At the r2SCAN+rVV10 level, As substituting for In (site 1 of 2) in In3Te4 (R-3m) (1 in 12) shows a density of states within about 0.4 eV of the Fermi level of 0.264 states/eV per atom.

At the MACE-MPA-0 (machine-learned potential) level, tetragonal MnAgIn2S4 (I-42m) shows a shear modulus (Hill average) of 12.32 GPa, a Young's modulus (Hill average) of 33.99 GPa, an elastic constant C11 of 59.02 GPa, an elastic constant C12 of 39.11 GPa, an elastic constant C13 of 40.77 GPa and an elastic constant C33 of 64.92 GPa.

At the SCAN+rVV10 level, an orthorhombic K2TlPO4(100) slab (Imm2) (14.2-Å-thick slab) shows an electron affinity of 2.73 eV.

At the r2SCAN+SOC level, a neutral Hf_Te center (site 5 of 5) in a sheet of HfTe5 (30-atom cell, Hf-rich growth conditions) (remark: doubtful: it includes the strain energy of another functional's geometry) shows a defect formation energy of -1.53 eV.

According to HSE06, a (10-10) thin film of Cs2CaCdI6 (approximately 7 Å thick) has an ionization potential of 6.08 eV.

According to HSE06, a Pb_In center (next to 4 As) in orthorhombic In3Ga3As5Sb (Pmm2) (on 1 of 6 sublattice sites) (remark: doubtful) has a substitution energy of 1.49 eV.

According to HSE06, a tetragonal Y2CuGa(110) slab (P4/mmm) (4.9-Å-thick slab) has a work function of 3.26 eV.

At the AM05 level, CsK2HSe2O8 (Cm) shows a mean electron mass of 0.62 electron masses.

At the MACE-MPA-0 (machine-learned potential) level, a Nb_Hf center (site 1 of 2) in rhombohedral Hf2InC (R3m) (on 1 of 14 sublattice sites) shows a substitution energy of 0.54 eV.

At the HSE06 level, a neutral Va_Hf center (site 1 of 3) in orthorhombic Hf5In3 (Cmmm) (supercell size: 32 atoms) shows a density of states within about 0.4 eV of the Fermi level of 0.597 states/eV per atom.

At the r2SCAN level, a hexagonal YScPt(10-10) slab (P-62m) (12.2-Å-thick slab) shows a work function of 2.87 eV.

According to r2SCAN, a neutral Se_i center in orthorhombic CdHg3SeTe3 (Amm2) (relative to the pure elements, supercell of 32 atoms) has a defect formation energy of 1.08 eV.

According to optB86b-vdW, the (110) surface of CrMnAl2 (P4mm) (10.2 Å film) has a density of states within about 0.2 eV of the Fermi level of 0.685 states/eV per atom.

At the PBEsol level, a Nb_Ti center in Cr3Si-type Ti3Pt (on 1 of 24 sublattice sites) shows a density of states within about 0.4 eV of the Fermi level of 1.149 states/eV per atom.

At the LDA level, SrPb2O2Cl2 (C2/m) (remark: doubtful) shows a hole mass (harmonic mean over directions) of 2.511 m_e.

According to v2-sregTM, a tetragonal Np2Se5(001) slab (P42/nmc) (15.5-Å-thick slab) has a work function of 4.34 eV.

According to r2SCAN, a monoclinic In2ZrCl6(001) slab (C2/m) (11.5-Å-thick slab) has an ionization potential of 6.87 eV.

At the LDA level, an Al_B center in a sheet of AgBSe2 (on 1 of 8 sublattice sites) (remark: doubtful) shows an electron affinity of 4.02 eV.

According to rev-vdW-DF2, the (11-20) surface of Ti2CSb (R-3m) (8.0 Å film) has a work function of 4.05 eV.

At the r2SCAN+SOC level, a tetragonal SrIr2As2(100) slab (I4/mmm) (4.0-Å-thick slab) shows a calculated band gap of 0.00 eV.

According to HSE06, a (100) film of MgPt2In (about 8 Å thick ({110} on the underlying tetragonal axes), with Al for the outermost In) has a work function of 4.25 eV.

At the PBEsol level, monoclinic MgZnSiGeO6 (Cm) shows a mean electronic relative permittivity of 4.088 and a long-wavelength refractive index (mean over directions) of 2.022.

At the HSE06 level, the (110) surface of Co4CuAl5 (P4/mmm) (8.0 Å film) shows a density of states within about 0.2 eV of the Fermi level of 0.277 states/eV per atom.

According to r2SCAN, a tetragonal Zr2Sb(100) slab (I4/mmm) (4.1-Å-thick slab) has a mean distance to the nearest neighbour of 2.938 Å, a distance between the film's outermost nuclei of 2.858 Å and a shortest distance between two atoms of 2.904 Å.